DFT (r2SCAN) gives Yb [Im-3m] a Fermi-level DOS projected onto Yb 5d orbitals (per eV per Yb atom) of 0.48 and a Fermi-level DOS projected onto Yb 4f orbitals (per eV per Yb atom) of 0.44.
DFT (r2SCAN) gives spinel MgRh2O4 [Fd-3m] a G of 57.6 GPa, a Young's modulus of 157 GPa, a ν of 0.36, a volumetric mass density of 6.26 g/cm³, a K of 188 GPa and a universal elastic anisotropy (AU) of 0.24.
DFT (r2SCAN) gives tetragonal AuCuMn [I4mm, #107] a modulus of the Mn atomic spin moment with SO coupling of 3.98 μB and a net spin magnetic moment including spin–orbit interaction of 4.08 μB per formula unit.
hybrid DFT (HSE06) predicts that triclinic C16H28N2O4 [P-1, #2] has a computed minimum vertical gap between the valence and conduction bands of 4.48 eV and a computed band gap in the presence of spin-orbit coupling of 4.48 eV.
r2SCAN+rVV10 predicts that orthorhombic barium zirconium selenide (BaZrSe3) [Pnma, #62] has an energy separation ΔE to the next valence band of 0.00 eV.
DFT (r2SCAN) gives Sc2Pd4GaSi [Amm2] an unscreened Drude plasma frequency ħω_p of 3.52 eV, a minimum principal-axis bare plasma energy ħω_p,min of 2.60 eV, a lowest plasmon energy of 12.70 eV, a plasmonic quality factor −ε1/ε2 at 633 nm of 0.02, a solar absorptance of an opaque sample of 45 % and a VLT (10 nm film) of 29 %.
DFT (r2SCAN) gives tetragonal PdRhLaP2 [P4/nmm, #129] a bulk modulus K of 143 GPa.
r2SCAN+rVV10 gives cubic NpGaCs2Cl6 [Fm-3m, #225] an electron DOS effective mass of 30 m_0, a Nc at 300 K of 4.2e+21 cm^-3, a ΔE to next CB (same spin) of 0.00 eV, a valence-band hole effective mass of 21 m_0, a valence-band density-of-states effective mass of 11 m_0 and a valence-band effective DOS at 300 K of 8.7e+20 cm^-3.
DFT (r2SCAN) gives beta-magnesium silver antimonide a R(450 nm) of 55 %, a R(550 nm) of 47 %, a R(633 nm) of 49 % and a R(650 nm) of 48 %.
DFT (r2SCAN) predicts that monoclinic praseodymium niobate has a B/G of 2.71, a speed of sound (longitudinal) of 5.23 km/s, a shear wave velocity of 2.60 km/s, a mean sound velocity vm of 2.92 km/s, a Debye temperature of 363 K and a minimum lattice thermal conductivity κ_min of 1.0 W/m·K.
r2SCAN+rVV10 predicts that monoclinic RhGaSe3 [P2_1/m, #11] has an electron m* at 25° relative to [101] of 0.58 m_0, an effective mass of electrons in the [10−1] direction of 0.94 m_0 and an electron effective mass along the b axis of 1.0 m_0.
DFT (r2SCAN) gives VMo2S4 [C2/m] a 3d-projected electron count per V site in the occupied bands of 3.8, a barycentre of the filled part of the V 3d band referenced to the valence band edge Ev of -1.88 eV, a 4d-projected electron count per Mo site in the occupied bands of 5.1, a barycentre of the filled part of the Mo 4d band referenced to the valence band edge Ev of -3.56 eV, a 3p-projected electron count per S site in the occupied bands of 4.5 and a barycentre of the filled part of the S 3p band referenced to the valence band edge Ev of -4.72 eV.
DFT (r2SCAN) gives Na3Rh(NO2)6 [R-3m] a Vzz(Rh) of 0.026 ×10²¹ V/m², an asymmetry parameter η of the Rh EFG tensor of 0.00, a Vzz(N) of -7.14 ×10²¹ V/m², an asymmetry parameter η of the N EFG tensor of 0.18, a magnitude of the N quadrupole coupling constant of 3.53 MHz and a highest nuclear quadrupole resonance frequency of nitrogen of 2.81 MHz.
r2SCAN+rVV10 predicts that monoclinic PuLaNBr3 [C2/m, #12] has a computed minimum vertical gap between the valence and conduction bands of 0.67 eV and a computed band gap in the presence of spin-orbit coupling of 0.53 eV.
r2SCAN+U+rVV10 gives triclinic FeCs4O3 [P-1, #2] a C45 of 0.2 GPa, a C46 of 2.0 GPa and a C56 of -4.6 GPa.
r2SCAN+U predicts that monoclinic MoUO5 [C2/c, #15] has a magnetic moment of 0.29 Bohr magnetons per atom.